Q: What does r2SCAN+rVV10 give for hydroxylated monoclinic HfO$_2$($\bar{1}$11), with 2.3 terminal OH and 2.3 bridging OH per nm², after replacing 0.8 OH per nm² by F (A = 1.31 nm² per surface cell) (remark: from a provisional projection)?
A: The ⟨ICOHP⟩ of F–Hf bonds, added F bound to 1 Hf is -6.42 eV and the mean BO(F–Hf) by ICOBI, added F bonded to 1 Hf is 0.75.